Computed values

Crystal	Space group	Case	Functional	CBM effective mass [m_e]
BaCdNH	P63mc	-	DFT-PBEsol	0.24
P2Pb3Se6	P-3	uniaxial strain ε = -1% along [1-100]	DFT-PBEsol	0.38